CsRb$_{2}$Bi$_{2}$ScO$_{6}$ [P$\bar{3}$m1, No. 164] / r2SCAN / cell volume per atom 20.6 A^3/atom
TiHg$_{2}$ intermetallic [P6$_{3}$/mmc, No. 194] / r2SCAN / calculated bandgap 0.00 eV
potassium molybdenum oxide K$_{3}$MoO$_{5}$ [R$\bar{3}$m, No. 166] / r2SCAN / cell volume per atom 20.4 A^3/atom
RbScTe2 [R-3m], no spin / r2SCAN+rVV10 / ΔH$_{f}$ -1.47 eV/atom